In experiments on BaSnO3 (perovskite, Pm-3m) at ambient pressure, the band gap is 3.0 eV (approximate). Within DD-RSH-CAM, barium tin oxide in R-3 (pressurized to 5 GPa) is found to have a calculated bandgap energy of 6.0 eV.